PBEsol predicts that InBPSb(11-20) (No. 156) (7.8 Å thin film) has an average nearest-neighbor distance ⟨d$_{NN}$⟩ of 2.147 Å, a film thickness (nucleus to nucleus) of 6.394 Å and a minimum interatomic distance of 1.859 Å.
r2SCAN predicts that YScGeSiO7 (No. 1) (remark: doubtful: it includes the strain energy of another functional's geometry) has a ΔE$_{f}$ of -3.16 eV/atom.